Calculated properties

When a (110) slab of Heusler AlRu2Nb (8.7 Å slab) is calculated with DFT (PBEsol), the electron work function is 4.58 eV. We ran DFT (PBE) on a (110) slab of osbornite (titanium(III) nitride) (7.5 Å slab) and found that its electron work function is 3.08 eV. As measured, TiN (Fm-3m) has a work function of 3.75 eV.